First-principles data

Task: estimate the SG4 result for TiCu₉ [C2/m, #12].
Answer: density of states within about 0.4 eV of the Fermi level 0.431 states/eV per atom

Q: What does HSE give for Sc₂ZrS₃ [P6₃/mmc, #194]?
A: The density of states within about 0.4 eV of the Fermi level is 0.326 states/eV per atom.

Task: estimate the GGA-PBEsol result for Y(Nb) (7-fold site) in Nb₅Se₄ [I4/m, #87] (1/15 substitution).
Answer: density of states within about 0.4 eV of the Fermi level 0.520 states/eV per atom

Task: estimate the r²SCAN result for YGa₂Sb [P4/mmm, #123].
Answer: density of states within about 0.4 eV of the Fermi level 0.340 states/eV per atom